DFT results

compound  symmetry  method  remark  energy relative to the composition-weighted average of Sn3Ge5 and Si3Ge5 in their Amm2 forms [meV per atom]
Ge5 Si1 Sn2  Ima2  LDA  doubtful: it includes the strain energy of another functional's geometry  26.50
Ge10 Si3 Sn3  Imm2  PBE  -  16.34